DFT results

compound & system & functional & remark & vibrational frequency of F in the fixed host (lower of two modes across the path) [cm⁻¹] & vibrational frequency of F in the fixed host (higher of two modes across the path) [cm⁻¹] \\
\hline
transition state for diffusion of F into the Si-terminated C49-TiSi2(021) surface & axes a < c < b, 1.2 F atoms/nm², between its most stable site up to 2.37 Å deep and that 2.37 to 4.73 Å deep & rev-vdW-DF2 & the real surface would probably be partly covered by its own adatoms & 245 & 570 \\